- TlBa3I2 (Immm): r2SCAN+rVV10 mean Bader basin volume (Tl) 62.0 Å³, mean Bader basin volume (Ba) 32.5 Å³, mean Bader basin volume (I) 52.8 Å³